Simulation summary

We ran PET-OMat-S (machine-learned potential) on Nb$_2$AgAuIn$_2$ in Amm2 and found that its mixing energy relative to NbAuIn and NbAgIn in the P63/mmc structure is 0.848 meV/atom.